Simulation summary

[r2SCAN+rVV10 with HSE06 band edges] ZrGe2(001)/As2Te3(001) interface (remark: this method failed a lab check: a barrier's change between two metals on one substrate): electron barrier = 0.33 eV, hole barrier = 0.34 eV
[HSE06 with spin–orbit coupling] junction between GaAsSb (Sb content 18.75%) and Ge, strained to Ge (110) (remark: this method failed a lab check: barrier for electrons): electron barrier from the first layer into the second = -0.059 eV
[r2SCAN+rVV10 with HSE06 band edges] PtSeS/HfSe2 van der Waals heterostructure (remark: this method failed a lab check: barrier for holes): hole barrier from the lower sheet into the upper = 0.811 eV
[r2SCAN with hybrid band edges] Ta0.6Dy0.4O2.1/4H-SiC (remark: a learned potential made the glass; this method failed a lab check: barrier for electrons; 4f levels left out): electron barrier = 0.261 eV